AlGa3La3 (P-1), neutral missing La atom (next to 7 Ga and 4 La), 28-atom cell, chemical potentials of the pure elements by r²SCAN → formation energy E_f 2.71 eV
ZnIr2Y3Mg3 (P31m), neutral Zn self-interstitial, 27-atom cell, chemical potentials of the pure elements by r²SCAN → formation energy E_f 1.71 eV
YSiO (R-3m), neutral missing Si atom, 24-atom cell, chemical potentials of the pure elements by LDA (remark: doubtful: it includes the strain energy of another functional's geometry) → formation energy E_f 2.18 eV
MnGdCsSe3 (Cmcm), neutral missing Cs atom, 36-atom cell, chemical potentials of the pure elements by GGA-PBEsol (remark: not the ground state) → formation energy E_f 2.85 eV
RuBa3N3 (P6_3/m), neutral missing N atom, 28-atom cell, chemical potentials of the pure elements by r²SCAN → formation energy E_f 1.55 eV
ordered PbSe0.75Te0.25 (C2/m), neutral Se on the Pb site (site 5 of 5), 32-atom cell, chemical potentials of the pure elements by r2SCAN-L (remark: doubtful: it includes the strain energy of another functional's geometry) → formation energy E_f 2.01 eV
Fe3RuTa2 (P6_3/mmc), neutral Ru on the Fe site, 36-atom cell, chemical potentials of the pure elements by PET-OMat-S (machine-learned potential) → formation energy E_f 0.14 eV
HgI2, neutral I vacancy (site 1 of 3) in a sheet, 24-atom cell, Hg-rich by SG4 (remark: doubtful: it includes the strain energy of another functional's geometry) → formation energy E_f 1.24 eV
Fe2GaAl (Pm-3m), neutral Fe-on-Ga antisite (site 2 of 2), 32-atom cell, from the pure elements by r²SCAN → formation energy E_f -1.31 eV
Ba2Au4In3Sb (P-4m2), neutral Au vacancy (site 1 of 3), 30-atom cell, from the pure elements by PET-OMAD-S (machine-learned potential) → formation energy E_f 0.79 eV
ordered Hf0.5Ti0.5N (P6_3/mmc), neutral missing Hf atom, 32-atom cell, chemical potentials of the pure elements by MS-PBEl (remark: doubtful: it includes the strain energy of another functional's geometry) → formation energy E_f 3.82 eV
InZnMoF6 (P312), neutral Cu interstitial, 27-atom cell, chemical potentials of the pure elements by LDA (remark: doubtful: it includes the strain energy of another functional's geometry) → formation energy E_f 3.02 eV
Cu3Pd13 (Amm2), neutral C interstitial, 32-atom simulation cell, Pd-rich chemical potentials by r²SCAN → formation energy E_f 0.43 eV
IrTi2 (I4/mmm), neutral Ir on the Ti site, 27-atom simulation cell, Ir-rich chemical potentials by PET-MAD-S 1.6 (machine-learned potential) → formation energy E_f -1.07 eV
SrClBr (P4/nmm), neutral Br interstitial, 24-atom cell, from the pure elements by vdW-DF2 (remark: doubtful: it includes the strain energy of another functional's geometry) → formation energy E_f 0.88 eV
Zn9Pt2Y3 (C2/m), neutral Pt on the Zn site (5-fold site), 28-atom cell, chemical potentials of the pure elements by HSE (remark: doubtful: it includes the strain energy of another functional's geometry) → formation energy E_f -1.33 eV
Ti2ZrN3 (P-3m1), neutral missing Ti atom (site 3 of 3), 48-atom cell, chemical potentials of the pure elements by PET-OMAD-S (machine-learned potential) → formation energy E_f 4.17 eV
Sn2Ge5 (P1), neutral Sn vacancy (site 1 of 4), 28-atom cell, Sn-rich by r2SCAN+SOC (remark: doubtful: it includes the strain energy of another functional's geometry) → formation energy E_f 2.34 eV
Al3ZnCu4 (Pmma), neutral missing Cu atom (site 1 of 2), 32-atom cell, chemical potentials of the pure elements by r²SCAN → formation energy E_f 0.53 eV
Ta3Si5C8 (Pm), neutral C vacancy (site 8 of 8), 32-atom cell, from the pure elements by HSE (remark: doubtful: it includes the strain energy of another functional's geometry) → formation energy E_f 0.92 eV
MnCr2Se4 (Fd-3m), neutral O interstitial, 28-atom cell, from the pure elements by MS0 (remark: doubtful: it includes the strain energy of another functional's geometry) → formation energy E_f -0.54 eV
D019 AlNi3, neutral Al on the Ni site, 24-atom simulation cell, Ni-rich chemical potentials by SevenNet-l3i5 (machine-learned potential) → formation energy E_f 1.04 eV
GaZnPd2Sr (I-4m2), neutral missing Pd atom, 25-atom cell, chemical potentials of the pure elements by GGA-PBEsol → formation energy E_f 1.48 eV
In5AgNi2Pd2 (P3m1), neutral missing In atom (site 4 of 5), 30-atom cell, chemical potentials of the pure elements by BEEF-vdW → formation energy E_f 1.56 eV
Mg2CdZnTe4 (Cm), neutral Mg-on-Cd antisite, 32-atom cell, from the pure elements by GGA-PBEsol → formation energy E_f -0.87 eV
NiCrMg6O8 (P4/mmm), neutral missing Mg atom (site 1 of 3), 32-atom cell, chemical potentials of the pure elements by GGA-PBEsol → formation energy E_f 3.92 eV
Sn2Ru3Nb2 (R3m), neutral Ru self-interstitial, 28-atom cell, chemical potentials of the pure elements by r²SCAN → formation energy E_f 0.82 eV
In2Ga2PAs3 (Fmm2), neutral In interstitial, 32-atom cell, from the pure elements by r²SCAN → formation energy E_f 3.80 eV
In3AuPd4 (P4/mmm), neutral Au on the In site (site 2 of 3), 32-atom cell, chemical potentials of the pure elements by r2SCAN+SOC (remark: doubtful: it includes the strain energy of another functional's geometry) → formation energy E_f 0.73 eV
NiCsBr3 (P6_3/mmc), neutral H interstitial, 30-atom cell, chemical potentials of the pure elements by GGA-PBEsol → formation energy E_f 0.50 eV
LiH3Se2O6 (Pc), neutral missing O atom (site 4 of 6), 48-atom cell, chemical potentials of the pure elements by r²SCAN → formation energy E_f 2.87 eV
Ga4In2P3As3 (P1), neutral As on the In site (next to 4 As), 24-atom cell, chemical potentials of the pure elements by r²SCAN → formation energy E_f 1.90 eV